1. LaKTe₂ [R3̄m]: PBEsol (remark: without LO-TO splitting) highest optical phonon frequency at Γ 147 cm⁻¹
2. Na2CoNiO4 [P-3m1]: PBEsol D(E) averaged from about 0.2 eV below to about 0.2 eV above EF 0.405 states/eV per atom, spin polarization P close to the Fermi level 73.77 %, maximum local spin moment 0.772 μ_B
3. NbO2 [C2/m]: r²SCAN shortest distance between niobium and a neighbouring atom 1.778 Å
4. Ni₄YB [P6/mmm], -1.5% uniaxial strain along [11-20]: PBEsol mean atomic volume 11.9 Å^3/atom